Calculated properties

formula & method & remark & result \\
\hline
Cu–AlGaSb2 (110) interface & r2SCAN & - & interface energy 0.83 J/m² \\
orthorhombic YFeO3 (110)/rhombohedral NiTiO3 (10-11) & r2SCAN+rVV10 with HSE06 band edges & - & valence offset (film less substrate) 0.73 eV; conduction offset (film less substrate) 0.20 eV \\
orthorhombic AlGaN2 (100) on tetragonal TiAl (101) & r2SCAN+rVV10 & an idealized interface; this method failed its lab check & inverse interface capacitance with frozen ions -1.0 m²/F; added equivalent oxide thickness with frozen ions -0.4 Å \\
bilayer AlSe & r2SCAN+rVV10 & this method failed a lab check: work of separation & work of separation 0.223 J/m² \\
Cr–Cd2SeTe (001) interface & r2SCAN & - & interface energy 1.61 J/m² \\
I-42m Cu2ZnGeS4(110) on Pnma LaGaO3(001) & r2SCAN+rVV10 & - & work of separation 0.93 J/m²; shortest distance across 1.96 Å; interface dipole 1.47 eV \\
a-Ga0.9Si0.1O1.55/4H-SiC gate stack & r2SCAN & a learned potential made the glass & insulator density 4.501 g/cm³; insulator's optical permittivity 3.117 \\
amorphous In0.7Ga0.3O1.5 on GaN & r2SCAN & a learned potential made the glass & insulator density 6.183 g/cm³; insulator's optical permittivity 4.175 \\